First-principles data

According to HSE06 (partly with r2SCAN force constants) + T-matrix and Boltzmann transport, phosphorus incorporated on the gallium sublattice in zinc-blende GaAs (net charge +1, 1 unpaired e⁻, 1E20 defects/cc, free-carrier scattering omitted) (remark: the same calculation in r2SCAN missed its lab check on dopants that give free carriers; the defect's scattering is probably a little low; leaves out scattering by the defect's spin or reorientation; from a small supercell, whose images affect the defect strongly) has an average phonon-defect scattering rate at 0.5 THz due to force-constant changes only of 0.70 ns⁻¹, an average phonon-defect scattering rate at 1 THz due to force-constant changes only of 30 ns⁻¹, an average phonon-defect scattering rate at 1.5 THz due to force-constant changes only of 200 ns⁻¹, an average phonon-defect scattering rate at 2 THz due to force-constant changes only of 93 ns⁻¹, an average phonon-defect scattering rate at 3 THz due to force-constant changes only of 36 ns⁻¹ and an average phonon-defect scattering rate at 4 THz due to force-constant changes only of 35 ns⁻¹.

At the ωB97M-V/C-PCM//B3LYP-D4 level, the aqueous cleavage of the Si-O bond of Si(OSi(OH)3)2(OH)-OSi(OH)3 (a cluster model of SiO2) by HF (3 added explicit waters, c(etchant) = 1 mol/L, along the associative path) (remark: this method missed its lab check; in ωB97M-V/SMD it lies below a neighboring minimum, so is no barrier from that side) shows a G_rel of transition state 2 (H transfer and Si–O bond rupture, 25 °C, zero at the isolated reactants) of 54.2 kJ mol⁻¹.